Computed values

| Crystal | Symmetry | Method | Principal component of the electric field gradient at the platinum site [×10²¹ V/m²] | Quadrupole asymmetry parameter for platinum |
|---|---|---|---|---|
| CePt3 | Pm-3m | DFT-r2SCAN | -15.7 | 0.00 |